Computed values

formula  space group  functional  remark  net moment [μB per atom]
orthorhombic AlVO2(BO3)  Cmc2_1  r2SCAN+U  -  0.0
orthorhombic Co2PtCu2  Pmma  r2SCAN meta-GGA  the magnetic order is undecided  0.8
tetragonal Y2ThFe4Rh2Ge2Si4  I4/mmm  r2SCAN meta-GGA  -  0.7
hexagonal Zr4V5Mo3  P-6m2  r2SCAN meta-GGA  -  0.1
trigonal InThMo2N5  P3  r2SCAN+rVV10  -  0.0
Li5Fe3(PO4)4  P21/c  r2SCAN+U  the magnetic order is undecided  0.2
In4Si  P21/m  r2SCAN meta-GGA  -  0.0
trigonal Be7BO7N  P3m1  r2SCAN meta-GGA  -  0.0
Li2AuSb  F-43m  r2SCAN+rVV10  -  0.0
Hf3B  P42/n  r2SCAN meta-GGA  -  0.0
rhombohedral CrNiC  R-3m  r2SCAN meta-GGA  -  0.0
triclinic Sc4As2S3  P-1  r2SCAN+rVV10  -  0.0
Bi2PdHfO6  P21/c  r2SCAN meta-GGA  -  0.0
triclinic Ag3InGeO5  P-1  r2SCAN+rVV10  -  0.0
monoclinic KFeO(CO3)  P2_1/c  r2SCAN+U  -  0.0
rhombohedral CaBeMn3O8  R-3m  HSE06 hybrid DFT  -  0.0
orthorhombic BaMn2N2  Immm  r2SCAN meta-GGA  -  0.0
Co3WN5  P3m1  r2SCAN meta-GGA  the magnetic order is undecided  0.3
orthorhombic Sc4Mg3Ag3  Amm2  r2SCAN meta-GGA  -  0.0
trigonal Os2TaAl  P-3m1  r2SCAN meta-GGA  -  0.0
tetragonal vanadium dihydride  I4/mmm  r2SCAN meta-GGA  -  0.0
monoclinic Na4Ni3AuF12  P2_1/c  r2SCAN meta-GGA  -  0.0
triclinic NiCo2SnO6  P-1  r2SCAN+U+rVV10  the magnetic order is undecided  0.1
rhombohedral BiCuO2  R-3m  r2SCAN+rVV10  -  0.0